{"formula": "Ir3Co2Ti3", "sg": "P-62m, hexagonal", "xc": "SG4", "remark": "doubtful", "density of states within about 0.2 eV of the Fermi level [states/eV per atom]": 0.950}
{"formula": "Fe5V3", "sg": "R32, rhombohedral", "xc": "GGA-PBEsol", "remark": "doubtful", "density of states within about 0.2 eV of the Fermi level [states/eV per atom]": 1.026, "spin polarisation near the Fermi level [%]": -12.57, "shear modulus (Hill average) [GPa]": 111.1, "Young's modulus (Hill average) [GPa]": 284.6, "elastic constant C11 [GPa]": 357.0, "elastic constant C12 [GPa]": 139.2}
{"formula": "Sc2Si", "sg": "P4/nmm", "xc": "LDA", "density of states within about 0.2 eV of the Fermi level [states/eV per atom]": 0.890}
{"formula": "dititanium nitride", "sg": "P-31m, trigonal", "xc": "HSE06", "density of states within about 0.2 eV of the Fermi level [states/eV per atom]": 0.519}
{"formula": "Ti2RhPtGa2", "sg": "P-6m2", "xc": "r²SCAN", "density of states within about 0.2 eV of the Fermi level [states/eV per atom]": 0.574}
{"formula": "MoTa", "sg": "Imma, orthorhombic", "xc": "LDA", "density of states within about 0.2 eV of the Fermi level [states/eV per atom]": 0.587, "mean Fermi velocity [10⁵ m/s]": 6.292}
{"formula": "AgRhCa2N", "sg": "P4/mmm, tetragonal", "xc": "r²SCAN", "density of states within about 0.2 eV of the Fermi level [states/eV per atom]": 0.404, "Drude plasma energy (mean over directions) [eV]": 4.648, "Drude plasma energy (in the basal plane) [eV]": 2.674, "Drude plasma energy (along c) [eV]": 7.107, "resistivity times mean free path, ρλ (mean over directions) [10⁻¹⁶ Ω m²]": 15.19, "resistivity times mean free path, ρλ (in the basal plane) [10⁻¹⁶ Ω m²]": 40.58}
{"formula": "Hf2CSb", "sg": "R-3m, rhombohedral", "case": "lattice parameters set to Ti2CSb values", "xc": "WC", "density of states within about 0.2 eV of the Fermi level [states/eV per atom]": 0.495, "mean Fermi velocity [10⁵ m/s]": 5.596}